{"formula": "gaseous MoCl4⁺", "case": "doublet, cation of: molybdenum tetrachloride", "xc": "ωB97X-D3(BJ)", "Mo–Cl interatomic distance (central atom to ligand) [Å]": 2.154, "smallest Cl–Mo–Cl valence angle [°]": 108, "largest chlorine–molybdenum–chlorine bond angle [°]": 113}